Computed values

## monoclinic BaSrSb₄ (#6)
r²SCAN+rVV10 results
distance between nearest antimony atoms: 2.90 Å
shortest Sr–Sb distance: 3.42 Å
shortest Ba–Sb distance: 3.52 Å

## orthorhombic SrPd₄Si (#51)
r²SCAN results
C_abs/V of a small sphere in water (400–700 nm): 19 μm²/μm³
C_abs/V of a small sphere in water (700–1350 nm): 4.8 μm²/μm³

## cubic V₃Ir₄Al₈ (#221)
r²SCAN results
formation enthalpy: -0.80 eV per atom

## Rb2Ti6O13 (C2/m)
HSE results
calculated band gap Eg: 4.36 eV

## tetragonal Ca₂RhCuN (#123)
r²SCAN results
atomic volume: 18.5 Å^3/atom

## trigonal YScCu₂Ge₂ (#164)
r²SCAN results
CIE 1976 lightness: 75
a* value: 2
CIELAB b*: 10
metric chroma C*ab: 11

## tetragonal K₂NaIrF₆ (#87)
r²SCAN results
n(K 3p) per atom summed over filled states: 6.0
normalized first moment of the occupied K 3p projected density of states about the VBM: -12.95 eV
n(Ir 5d) per atom summed over filled states: 7.0
normalized first moment of the occupied Ir 5d projected density of states about the VBM: -1.84 eV
n(F 2p) per atom summed over filled states: 5.7
normalized first moment of the occupied F 2p projected density of states about the VBM: -4.91 eV

## monoclinic cesium niobate (#14)
r²SCAN shifted to the HSE06 gap results
refractive index extrapolated to infinite wavelength: 1.88
electronic part of the relative permittivity (εel): 3.55
refractive index at a wavelength of 589 nm: 1.92
Δn (long-wavelength limit): 0.038
Δn at 589 nm: 0.042
V-number: 34

## tetragonal Sr₂MnTiO₆ (#123)
r²SCAN+U results
shortest Mn–O distance: 1.89 Å
shortest Ti–O distance: 1.93 Å
shortest Sr–O distance: 2.72 Å

## tetragonal Sr₂PdAuN (#123)
r²SCAN results
CIE 1976 lightness: 67
a* value: 7
CIELAB b*: -3
metric chroma C*ab: 7

## tetragonal K₂AgVCl₆ (#87)
r²SCAN+U+rVV10 results
shortest V–Cl distance: 2.37 Å
shortest Ag–Cl distance: 2.64 Å
shortest K–Cl distance: 3.17 Å

## Hf5TiIn2 (I4/mmm)
r²SCAN results
Re(ε) at 633 nm: 1.6
imaginary part of the dielectric function at 633 nm: 23

## triclinic InSnF₄ (#2)
r²SCAN shifted to the HSE06 gap results
lowest photon energy with direct absorption coefficient α_dir ≥ 1 μm⁻¹: 3.19 eV
calculated absorption onset relative to the band gap: 0.36 eV
lowest photon energy with direct absorption coefficient α_dir ≥ 10 μm⁻¹: 3.47 eV
coefficient of direct absorption for 589 nm light: 0.00 per μm
photovoltaic efficiency limit of a 0.5 μm film from direct optical transitions: 2.5 %

## tetragonal InMo₄O₆ (#127)
r²SCAN+U results
shortest Mo–O distance: 2.03 Å
shortest In–O distance: 2.43 Å

## hexagonal K₃ScGe₂O₇ (#194)
r²SCAN results
n(K 3p) per atom summed over filled states: 6.0
normalized first moment of the occupied K 3p projected density of states about the VBM: -11.94 eV
n(Sc 3d) per atom summed over filled states: 1.2
normalized first moment of the occupied Sc 3d projected density of states about the VBM: -2.52 eV
n(Ge 4s) per atom summed over filled states: 0.5
normalized first moment of the occupied Ge 4s projected density of states about the VBM: -6.86 eV

## orthorhombic CeMnH₅ (#63)
r²SCAN results
degree of spin polarisation at the Fermi energy: 100 %